Computed values

[HSE] FeCo3Ni [P21/m], on the lattice of FeCo3Pt: total magnetic moment per atom = 1.96 Bohr magnetons per atom
[GGA-PBEsol] Na2IrF6 [P-31m], at 7.5 GPa: total magnetic moment per atom = 0.11 Bohr magnetons per atom
[v2-sregTM] FeCo3 [#221]: total magnetic moment per atom = 1.89 Bohr magnetons per atom
[GGA-PBEsol] HfCo4Ge3 [#139]: total magnetic moment per atom = 0.22 Bohr magnetons per atom
[GGA-PBEsol] Sc2FeVO6 [#146], biaxially strained by -0.8% in the (0001) plane (remark: doubtful): total magnetic moment per atom = 0.30 Bohr magnetons per atom
[BEEF-vdW] CdNi2 [Pnma]: total magnetic moment per atom = 0.07 Bohr magnetons per atom
[r2SCAN+D3(BJ)] ordered VNbS2.5Se1.5 [#6], ferromagnetically ordered: total magnetic moment per atom = 0.25 Bohr magnetons per atom
[HSE06+D3(BJ)] HfVSnS6 [#156], ferromagnetically ordered: total magnetic moment per atom = 0.11 Bohr magnetons per atom
[GGA-PBEsol] rhodochrosite (manganese carbonate): total magnetic moment per atom = 0.00 Bohr magnetons per atom
[HSE12s] Pu2O2Se [#164]: total magnetic moment per atom = 2.00 Bohr magnetons per atom
[DFT-LDA] W2MoNi [Fm-3m], on the lattice of Ti2MoNi: total magnetic moment per atom = 0.00 Bohr magnetons per atom
[r²SCAN] NiZn3 [#139], in the unit cell of NiAu3: total magnetic moment per atom = 0.00 Bohr magnetons per atom
[r2SCAN+rVV10] NiTa2Cl12 [#2], -2.4% [100] uniaxial strain: total magnetic moment per atom = 0.13 Bohr magnetons per atom
[GGA-PBEsol] Ba2Fe13O22 [#64]: total magnetic moment per atom = 0.70 Bohr magnetons per atom
[LDA (VWN)] Sr2FeTaO6 [P4/mmm]: total magnetic moment per atom = 0.36 Bohr magnetons per atom
[r²SCAN] tetracobalt nitride [#221], (001)-plane biaxial strain: +2.25%, cell clamped out of plane: total magnetic moment per atom = 1.37 Bohr magnetons per atom